Calculated properties

Task: estimate the MS0 result for GeIn4STe6 (P-3m1) (-3% biaxial strain in the (0001) plane, other dimensions held).
Answer: density of states within about 0.4 eV of the Fermi level 0.307 states/eV per atom

Task: estimate the PBE0-1/3 result for CrSi2 (Fddd) (+2.25% shear strain between [010] and [100]).
Answer: computed smallest direct gap 2.205 eV and median energy of the optical transitions 5.294 eV
Experiment gives unstrained CrSi2 (P6222) a smallest direct gap of 0.67 eV (optical absorption).

Q: What does PBEsol give for monoclinic ordered PbSr0.5Ca0.5Te2 (No. 10)?
A: The mean electron effective mass is 0.19 m_e.

Q: What does PBEsol give for rhombohedral Ti2V3Rh (No. 166) (remark: without LO-TO splitting)?
A: The highest zone-center phonon frequency is 399 cm-1.